DFT results

[r²SCAN+rVV10] Y6GeSb2Se3 (C2/m): germanium electric field gradient (V_zz) = 1.11 ×10²¹ V/m², (V_xx − V_yy)/V_zz at the Ge site = 0.34, unsigned quadrupole coupling constant (QCC) of Ge = 5.28 MHz, frequency of the uppermost Ge NQR line = 0.871 MHz, antimony electric field gradient (V_zz) = 2.14 ×10²¹ V/m², (V_xx − V_yy)/V_zz at the Sb site = 0.25
[DFT-r2SCAN] Y2OS2 (P21/c): oxygen electric field gradient (V_zz) = -0.99 ×10²¹ V/m², (V_xx − V_yy)/V_zz at the O site = 0.46, unsigned quadrupole coupling constant (QCC) of O = 0.611 MHz, frequency of the uppermost O NQR line = 0.176 MHz
[DFT-r2SCAN] V6IrPd (Pm-3): vanadium electric field gradient (V_zz) = -1.91 ×10²¹ V/m², (V_xx − V_yy)/V_zz at the V site = 0.47, unsigned quadrupole coupling constant (QCC) of V = 2.41 MHz, frequency of the uppermost V NQR line = 0.504 MHz, iridium electric field gradient (V_zz) = 0.00 ×10²¹ V/m², palladium electric field gradient (V_zz) = 0.00 ×10²¹ V/m²
[DFT-r2SCAN] PdAgZn4 (C2/m): palladium electric field gradient (V_zz) = -1.10 ×10²¹ V/m², (V_xx − V_yy)/V_zz at the Pd site = 0.68, unsigned quadrupole coupling constant (QCC) of Pd = 17.5 MHz, frequency of the uppermost Pd NQR line = 4.88 MHz, silver electric field gradient (V_zz) = 3.67 ×10²¹ V/m², (V_xx − V_yy)/V_zz at the Ag site = 0.39
[DFT-r2SCAN] Hf2CrRh (P4/mmm): hafnium electric field gradient (V_zz) = -0.47 ×10²¹ V/m², (V_xx − V_yy)/V_zz at the Hf site = 0.00, unsigned quadrupole coupling constant (QCC) of Hf = 38.1 MHz, frequency of the uppermost Hf NQR line = 8.16 MHz, chromium electric field gradient (V_zz) = 2.79 ×10²¹ V/m², (V_xx − V_yy)/V_zz at the Cr site = 0.00
[DFT-r2SCAN] SrNi4P2 (Cmmm): strontium electric field gradient (V_zz) = -4.32 ×10²¹ V/m², (V_xx − V_yy)/V_zz at the Sr site = 0.11, unsigned quadrupole coupling constant (QCC) of Sr = 31.8 MHz, frequency of the uppermost Sr NQR line = 5.30 MHz, phosphorus electric field gradient (V_zz) = 3.02 ×10²¹ V/m², (V_xx − V_yy)/V_zz at the P site = 0.08
[DFT-r2SCAN] Zr2Co2Al (P4/mbm): zirconium electric field gradient (V_zz) = 6.34 ×10²¹ V/m², (V_xx − V_yy)/V_zz at the Zr site = 0.18, unsigned quadrupole coupling constant (QCC) of Zr = 27.0 MHz, frequency of the uppermost Zr NQR line = 8.04 MHz, cobalt electric field gradient (V_zz) = 3.51 ×10²¹ V/m², (V_xx − V_yy)/V_zz at the Co site = 1
[DFT-r2SCAN] RbNaMgO2 (C2/c): rubidium electric field gradient (V_zz) = 4.99 ×10²¹ V/m², (V_xx − V_yy)/V_zz at the Rb site = 0.43, unsigned quadrupole coupling constant (QCC) of Rb = 16.1 MHz, frequency of the uppermost Rb NQR line = 8.30 MHz, sodium electric field gradient (V_zz) = 2.31 ×10²¹ V/m², (V_xx − V_yy)/V_zz at the Na site = 0.36
[DFT-r2SCAN] RhIr (P4/mmm): rhodium electric field gradient (V_zz) = -0.53 ×10²¹ V/m², (V_xx − V_yy)/V_zz at the Rh site = 0.00
[DFT-r2SCAN] Sc2NiZn3 (R-3m): scandium electric field gradient (V_zz) = 0.47 ×10²¹ V/m², (V_xx − V_yy)/V_zz at the Sc site = 0.00, unsigned quadrupole coupling constant (QCC) of Sc = 2.48 MHz, frequency of the uppermost Sc NQR line = 0.531 MHz, nickel electric field gradient (V_zz) = -0.49 ×10²¹ V/m², (V_xx − V_yy)/V_zz at the Ni site = 0.00
[r²SCAN+U+rVV10] CuMg2Cl6 (C2/m): copper electric field gradient (V_zz) = 22.0 ×10²¹ V/m², (V_xx − V_yy)/V_zz at the Cu site = 0.04, unsigned quadrupole coupling constant (QCC) of Cu = 117 MHz, frequency of the uppermost Cu NQR line = 58.5 MHz, magnesium electric field gradient (V_zz) = -0.75 ×10²¹ V/m², (V_xx − V_yy)/V_zz at the Mg site = 0.36
[r²SCAN+rVV10] CH3LaO7S (P43): sulfur electric field gradient (V_zz) = -0.55 ×10²¹ V/m², (V_xx − V_yy)/V_zz at the S site = 1, unsigned quadrupole coupling constant (QCC) of S = 0.917 MHz, frequency of the uppermost S NQR line = 0.530 MHz